Computed values

When monoclinic ordered Zn₁.₅Cd₀.₅SnO₄ in No. 6 is calculated with MACE-MPA-0 (machine-learned potential), the formation energy per atom is -1.6 eV atom⁻¹.